B2GP-PLYP-D3(BJ)//ωB97X-D3(BJ) predicts that the gas-phase dissociative ionization e⁻ + Sn(O)Me → SnO + CH3⁺ + 2 e⁻ (remark: not checked against measurements) has a thermodynamic threshold energy at 0 K of 9.96 eV.
CCSD(T)//ωB97X-D3(BJ) predicts that the gas-phase dissociative electron attachment e⁻ + VCl2 → VCl + Cl⁻ (remark: not checked against measurements) has a thermodynamic threshold energy at 0 K of 1.46 eV.